r²SCAN+rVV10 predicts that Ti2MoZr6N3 (C2/m) (-1% uniaxial strain along [010]) has an average DOS within approximately ±0.4 eV of the Fermi level of 0.689 states/eV per atom, an elastic strain energy of 0.821 meV atom⁻¹ and a σ_uniaxial (tensile > 0) of -1.402 GPa.

BLYP gives Zn3Fe3Ru2OsTa3 (Imm2) an average DOS within approximately ±0.4 eV of the Fermi level of 0.865 states/eV per atom, a spin polarization near the Fermi level of -45.86 % and a maximum local spin moment of 0.806 Bohr magnetons.

DFT-LDA predicts that Ga2Al4N3As3 (Cm) (+0.8% uniaxial strain along [100]) has an average DOS within approximately ±0.4 eV of the Fermi level of 0.083 states/eV per atom, an elastic strain energy of 0.365 meV atom⁻¹ and a σ_uniaxial (tensile > 0) of 0.831 GPa.

r2SCAN meta-GGA predicts that Zn2CuAu2Zr (C2/m) has an average DOS within approximately ±0.4 eV of the Fermi level of 0.499 states/eV per atom.

HSEsol gives Zn4Ca4Si3Ge (Imm2) an average DOS within approximately ±0.4 eV of the Fermi level of 0.178 states/eV per atom and a mixing enthalpy with respect to P63/mmc CaZnSi and P63/mmc CaZnGe of 0.264 meV atom⁻¹.

r2SCAN meta-GGA gives Hf3N (P6322) an average DOS within approximately ±0.4 eV of the Fermi level of 0.445 states/eV per atom.

SOGGA predicts that Al2Mo3Ta3C4 (P-3m1) has an average DOS within approximately ±0.4 eV of the Fermi level of 0.455 states/eV per atom.

mBEEF gives NbTaHfC2 (C2) an average DOS within approximately ±0.4 eV of the Fermi level of 0.300 states/eV per atom.